First-principles data

Within r2SCAN+rVV10, the band of the Si-Cl stretch of Cl bonded to Si (one mode per cell) at the reacting site after the step O-H* + SiMe3Cl → O-SiMe2Cl* + CH4 on amorphous SiO₂ with a surface OH density of 4.1 nm⁻² (1.5 nm² cell) (remark: one small patch, and a learned potential made the glass; the product may have lower forms) is found to have a mean bond length ⟨r⟩ of the stretching bonds of 2.097 Å and a Cartesian harmonic force constant k coupling the two atoms along their bond of 10.9 eV/Å².